First-principles data

Q: What does r2SCAN+rVV10 give for Ag (001) on a MoN-terminated δ-MoN-structured MoN (11−20) substrate?
A: The reversible work per unit area to separate the interface into two free surfaces is 2.22 J/m2, the work of adhesion (capped at twice the metal surface energy) is 2.22 J/m2, the Young contact angle θ<sub>Y</sub> is 44 ° and the interfacial separation is 2.28 Å.

Task: estimate the r2SCAN+rVV10 result for Pnma PtSi(100) on Cmcm ZrGe2(010).
Answer: work per unit area to separate the interface into two free surfaces 2.99 J/m2, minimum atom–atom distance between film and substrate 2.56 Å and ΔΦ (PtSi relative to ZrGe<sub>2</sub>) 1.34 eV

Task: estimate the r2SCAN+rVV10 result for Ga (010) on a scheelite-structured CaMoO<sub>4</sub> (001) substrate (remark: this method failed its lab check).
Answer: reversible work per unit area to separate the interface into two free surfaces 0.49 J/m2, work of adhesion (capped at twice the metal surface energy) 0.49 J/m2 and Young contact angle θ<sub>Y</sub> 129 °

Task: estimate the r2SCAN+rVV10 result for SiC (110) [F-43m] with a rhombohedral Bi<sub>2</sub>Se<sub>3</sub> (0001) overlayer.
Answer: work per unit area to separate the interface into two free surfaces 0.66 J/m2, minimum atom–atom distance between film and substrate 2.03 Å and interface dipole Δ -0.31 eV

Task: estimate the r2SCAN+rVV10 result for CuAu(101) on Ta2Si(112) (CuAl2 structure).
Answer: reversible work per unit area to separate the interface into two free surfaces 3.19 J/m2, work of adhesion (capped at twice the metal surface energy) 2.81 J/m2, Young contact angle θ<sub>Y</sub> 0 ° and interfacial separation 1.71 Å

Task: estimate the r2SCAN+rVV10 result for monoclinic Sc<sub>2</sub>Si<sub>2</sub>O<sub>7</sub> (110) with a tetragonal ZrSiS (001) overlayer (remark: this method failed a lab check: work of separation).
Answer: work per unit area to separate the interface into two free surfaces 0.30 J/m2

Q: What does r2SCAN+rVV10 give for hexagonal ZrTe (10-10) with a tetragonal TiAl<sub>3</sub> (001) overlayer?
A: The work per unit area to separate the interface into two free surfaces is 2.00 J/m2, the minimum atom–atom distance between film and substrate is 2.85 Å and the ΔΦ (TiAl<sub>3</sub> relative to ZrTe) is -0.31 eV.

Q: What does r2SCAN+rVV10 give for cubic AgCl (110) with a cubic Mo<sub>3</sub>Al<sub>2</sub>C (110) overlayer (remark: this method failed a lab check: work of separation)?
A: The work per unit area to separate the interface into two free surfaces is 1.96 J/m2.